Calculated properties

crystal  symmetry  functional  result
SiB4O8  C2  HSE06  theoretical Eg^dir 9.43 eV
TcAlSi  P4/nmm  HSEsol  theoretical Eg^dir 1.64 eV; mass per unit volume 6.47 g/cc
Gd2AsO2  P-1  HSE06  theoretical Eg^dir 1.11 eV
La3Au3Bi4  I-43d  HSE06  theoretical Eg^dir 0.79 eV; mass per unit volume 11.02 g/cc; energy above the lowest-energy combination of other phases -74 meV atom⁻¹